Formula; Symmetry; Functional; Total magnetic moment per atom [Bohr magnetons per atom]
MnO(SeO3); P21/m, monoclinic; r2SCAN+rVV10; 0.00
NaScPb; F-43m, cubic; r2SCAN meta-GGA; 0.00
CeOs2B2C; I4/mmm, tetragonal; r2SCAN meta-GGA; 0.00
K2(SO3F)(HSO4)·2H2O; Pc, monoclinic; r2SCAN+rVV10; 0.00
Ag2ReI2Cl4; P21/c, monoclinic; r2SCAN+rVV10; 0.00
Rb2AgNbSe4; Fddd, orthorhombic; r2SCAN+rVV10; 0.00
Y13Ni2Al3; Immm, orthorhombic; r2SCAN meta-GGA; 0.00
GdGaUO6; P21, monoclinic; r2SCAN meta-GGA; 0.00
CsPbVO4; Pnma, orthorhombic; r2SCAN meta-GGA; 0.00
PaCuAs2; P4/nmm, tetragonal; r2SCAN meta-GGA; 0.00
Na5AlO4; C2/c, monoclinic; DFT (PBE); 0.00
LiSc2Pd; P4/mmm, tetragonal; DFT (PBE); 0.00